Simulation summary

Crystal & Symmetry & Case & Theory & Remark & A$_{iso}$(³¹P) [MHz] & ³¹P anisotropic hyperfine coupling constant b (A∥ = a + 2b) [MHz] \\
\hline
cubic gallium(III) phosphide & - & O-Cd pair (O$_{P}$–Cd$_{Ga}$), charge -1, spin 1/2, about C3v symmetry, nucleus: P with 4 Ga at 2.36 to 2.38 Å, 6.08 Å from the atom with the most spin, mean of 6 alike & DD-PBE0 on HSE06 geometries & this charge is never the stable one; probably depends on the cell's size; the isotropic part lacks core polarization & 59.4 & 1.79 \\
cubic indium(III) phosphide & F$\bar{4}$3m & In-on-P antisite (In$_{P}$), charge +2, spin 1, about C3v symmetry, nucleus: P with 4 In at 2.55 to 2.56 Å, 8.15 Å from the atom with the most spin, mean of 3 alike & DD-PBE0 on HSE06 geometries & the ground state is unsure; the isotropic part lacks core polarization & 7.06 & 2.26 \\